Simulation summary

r2SCAN ΔSCF on r2SCAN+rVV10 geometries gives a surface Pt atom (bonded to H and 9 Pt; level with the adsorbate-free surface's top heavy atom; one of 3 alike) beside the adsorbed product of the step Pt(MeCp)Me3 → C9H15Pt* + H* (Pt(MeCp)Me3 dissociates at a C-H bond of the ring's methyl) on adsorbate-free Pt (111) facet (surface coverage 0.94 nm⁻²) (remark: its lab check passed, but had no case like this; the program warned about the relaxation's electronic state; the product may have lower forms) a Pt 4f7/2 core-level binding energy (CLBE, Fermi-level reference, aligned to one measured peak) of 70.90 eV, a Pt 4f7/2 CLS relative to the substrate component of -0.16 eV, an initial-state component of the Pt 4f7/2 binding energy shift with respect to the substrate line of -0.38 eV and a Pt 4f7/2 XPS shift due to final-state effects, measured from the substrate's own peak of 0.22 eV.